[optB88-vdW//r²SCAN+rVV10] amorphous SiO₂ with a methylated surface, used as a model of SiOCH, having 2.8 Si-CH₃ and 1.4 OH per square nanometer, inhibitor layer of ethanol (bound by EtOH → C2H5O* + H*, opening a bond of the surface), cell footprint 1.45 nm² (remark: r2SCAN+rVV10 missed its lab check on layers' densities and losses; one patch of a glass that a learned potential made; sensitive to the site; the slab may have a lower form; this layer may not form): reaction energy per molecule for raising the grafting density from 0 to 0.7 nm⁻² = -1.39 eV, reaction energy per molecule for raising the grafting density from 0.7 to 1.4 nm⁻² = -1.09 eV, reaction energy per molecule for raising the grafting density from 1.4 to 2.1 nm⁻² = -0.63 eV, reaction energy per molecule for raising the grafting density from 2.1 to 2.8 nm⁻² = -0.67 eV, reaction energy per molecule for raising the grafting density from 2.8 to 3.4 nm⁻² = -0.86 eV, reaction energy per molecule for raising the grafting density from 3.4 to 4.1 nm⁻² = -0.46 eV
[RPBE//r²SCAN+rVV10] bare Cu(111), inhibitor layer of 1-octanethiol (bound by OctSH → C8H17S* + ½ H2), 1.48 nm² cell (remark: r2SCAN+rVV10 missed its lab check on layers' densities and losses): reaction energy per molecule for raising the grafting density from 4 to 4.7 nm⁻² = 0.48 eV, reaction energy per molecule for raising the grafting density from 4.7 to 5.4 nm⁻² = 0.10 eV, reaction energy per molecule for raising the grafting density from 5.4 to 6.1 nm⁻² = 0.89 eV, reaction energy per molecule for raising the grafting density from 6.1 to 6.7 nm⁻² = 9.16 eV
[BEEF-vdW on rev-vdW-DF2 geometries] HfO₂(-111) (monoclinic, clean surface), ordered monolayer of the phosphonic acid C12H27O3P (R-PO(OH)2 → RPO3H* + H*, R = dodecyl, H* on a surface anion) (remark: not checked against measurements; a small difference, which magnifies errors; at one density or more, a proton has passed between the heads, so the equation gives their average form; at one density or more, protons moved, so the layer isn't quite the equation's product): differential reaction energy per molecule from 2.29 to 4.58 molecules/nm² (negative = favorable) = -1.5 eV
[BEEF-vdW on rev-vdW-DF2 geometries] clean (0001) facet of α-phase Al₂O₃, ordered monolayer of the thiol C6HF5S (R-SH → RS* + H*, R = pentafluorophenyl, H* on a surface anion) (remark: not checked against measurements; a small difference, which magnifies errors): differential reaction energy per molecule from 2.56 to 3.41 molecules/nm² (negative = favorable) = -1.3 eV